Simulation summary

gaseous LaCl2(OEt)⁻, doublet, anion of: dichloro(ethoxo)lanthanum by ωB97X-D3(BJ) -> La(center)–Cl(ligand) distance 2.690 Å, internuclear separation R(La–O) 2.182 Å, chlorine–lanthanum–chlorine angle 114 °, minimum Cl-La-O angle 109 °, ∠(Cl–La–O)_max 111 °